{"formula": "bare Cu(111) as against amorphous HfO2 with 6.7 × 10¹⁴ OH/cm²", "case": "initial uptake of tetrakis(tert-butoxo)hafnium after the inhibitor acetylacetone (enol) (100 Pa; a layer with a one-molecule gap in each cell wherever it stays), precursor pressure at the surface 10 Pa", "xc": "transition-state theory on r2SCAN+rVV10 (no better than guessing on published processes)", "remark": "this method missed its lab check on sticking probabilities; first steps on ideal surfaces, not a film's selectivity; one patch of a glass that a learned potential made; the limits are for a further step that takes 1 s or no time; this approach missed its lab check on selectivity; uptake on Cu(111) may be too high; uptake on HfO2 is rough", "lower limit of log10 of the uptake rate on Cu(111) over that on HfO2 (150 °C)": 10.9, "lower limit of log10 of the uptake rate on Cu(111) over that on HfO2 (250 °C)": 10.3, "lower limit of log10 of the uptake rate on Cu(111) over that on HfO2 (350 °C)": 9.1, "upper limit of log10 of the uptake rate on Cu(111) over that on HfO2 (150 °C)": 19.5, "upper limit of log10 of the uptake rate on Cu(111) over that on HfO2 (250 °C)": 16.5, "upper limit of log10 of the uptake rate on Cu(111) over that on HfO2 (350 °C)": 14.5}